DFT results

scalar-relativistic r2SCAN predicts that the Zr–Ta pair (neutral atoms, isolated) (lowest electronic state identified) has a highest occupied orbital energy (0.8 Å apart) of -5.09 eV, a highest occupied orbital energy (0.9 Å apart) of -5.40 eV, a highest occupied orbital energy (1 Å apart) of -4.65 eV, a highest occupied orbital energy (1.1 Å apart) of -4.38 eV, a highest occupied orbital energy (1.2 Å apart) of -4.27 eV and a highest occupied orbital energy (1.3 Å apart) of -4.10 eV.

scalar-relativistic r2SCAN gives an isolated pair of neutral Ti and Ge atoms (lowest electronic state found) a highest occupied orbital energy (0.6 Å apart) of -2.85 eV, a highest occupied orbital energy (0.7 Å apart) of -3.61 eV, a highest occupied orbital energy (0.8 Å apart) of -3.71 eV, a highest occupied orbital energy (0.9 Å apart) of -4.09 eV, a highest occupied orbital energy (1 Å apart) of -3.87 eV and a highest occupied orbital energy (1.1 Å apart) of -3.05 eV.

scalar-relativistic r2SCAN gives an isolated pair of neutral Zn and Os atoms (lowest electronic state found) a highest occupied orbital energy (1.4 Å apart) of -4.84 eV, a highest occupied orbital energy (1.5 Å apart) of -4.37 eV, a highest occupied orbital energy (1.6 Å apart) of -3.96 eV, a highest occupied orbital energy (1.8 Å apart) of -4.35 eV, a highest occupied orbital energy (2 Å apart) of -4.53 eV and a highest occupied orbital energy (2.2 Å apart) of -4.70 eV.

scalar-relativistic r2SCAN predicts that the Ne–P pair (neutral atoms, isolated) (lowest electronic state identified) has a highest occupied orbital energy (0.35 Å apart) of -4.50 eV, a highest occupied orbital energy (0.4 Å apart) of -4.51 eV, a highest occupied orbital energy (0.45 Å apart) of -4.51 eV, a highest occupied orbital energy (0.5 Å apart) of -4.57 eV, a highest occupied orbital energy (0.6 Å apart) of -4.93 eV and a highest occupied orbital energy (0.7 Å apart) of -3.91 eV.

scalar-relativistic r2SCAN predicts that the Ag–Hg pair (neutral atoms, isolated) (lowest electronic state identified) has a highest occupied orbital energy (2.6 Å apart) of -4.44 eV.

scalar-relativistic r2SCAN predicts that the N–Nb pair (neutral atoms, isolated) (lowest electronic state identified) has a highest occupied orbital energy (0.15 Å apart) of -4.98 eV, a highest occupied orbital energy (0.2 Å apart) of -5.02 eV, a highest occupied orbital energy (0.25 Å apart) of -4.95 eV, a highest occupied orbital energy (0.3 Å apart) of -4.43 eV, a highest occupied orbital energy (0.35 Å apart) of -4.25 eV and a highest occupied orbital energy (0.4 Å apart) of -4.15 eV.

scalar-relativistic r2SCAN predicts that an isolated pair of neutral Mn and La atoms (lowest electronic state found) has a highest occupied orbital energy (1.3 Å apart) of -2.96 eV, a highest occupied orbital energy (1.4 Å apart) of -2.47 eV, a highest occupied orbital energy (1.5 Å apart) of -2.15 eV, a highest occupied orbital energy (1.6 Å apart) of -2.80 eV, a highest occupied orbital energy (1.8 Å apart) of -2.97 eV and a highest occupied orbital energy (2 Å apart) of -3.14 eV.

scalar-relativistic r2SCAN gives the N–P pair (neutral atoms, isolated) (lowest electronic state identified) a highest occupied orbital energy (0.35 Å apart) of -4.62 eV, a highest occupied orbital energy (0.4 Å apart) of -4.43 eV, a highest occupied orbital energy (0.45 Å apart) of -4.26 eV, a highest occupied orbital energy (0.5 Å apart) of -4.10 eV, a highest occupied orbital energy (0.6 Å apart) of -3.84 eV and a highest occupied orbital energy (0.7 Å apart) of -3.64 eV.

scalar-relativistic r2SCAN gives the Nb–Cd pair (neutral atoms, isolated) (lowest electronic state identified) a highest occupied orbital energy (2.2 Å apart) of -3.53 eV, a highest occupied orbital energy (2.4 Å apart) of -3.49 eV, a highest occupied orbital energy (2.6 Å apart) of -3.52 eV and a highest occupied orbital energy (2.8 Å apart) of -3.84 eV.

scalar-relativistic r2SCAN predicts that the Al–Rh pair (neutral atoms, isolated) (lowest electronic state identified) has a highest occupied orbital energy (0.5 Å apart) of -4.65 eV, a highest occupied orbital energy (0.6 Å apart) of -5.42 eV, a highest occupied orbital energy (0.7 Å apart) of -5.43 eV, a highest occupied orbital energy (0.8 Å apart) of -4.65 eV, a highest occupied orbital energy (0.9 Å apart) of -4.07 eV and a highest occupied orbital energy (1 Å apart) of -3.41 eV.

scalar-relativistic r2SCAN gives the Cd–I pair (neutral atoms, isolated) (lowest electronic state identified) a highest occupied orbital energy (2.4 Å apart) of -5.36 eV and a highest occupied orbital energy (2.6 Å apart) of -5.63 eV.

scalar-relativistic r2SCAN gives the B–Ti pair (neutral atoms, isolated) (lowest electronic state identified) a highest occupied orbital energy (0.1 Å apart) of -3.58 eV, a highest occupied orbital energy (0.125 Å apart) of -2.80 eV, a highest occupied orbital energy (0.15 Å apart) of -2.39 eV, a highest occupied orbital energy (0.2 Å apart) of -2.19 eV, a highest occupied orbital energy (0.25 Å apart) of -4.48 eV and a highest occupied orbital energy (0.3 Å apart) of -4.45 eV.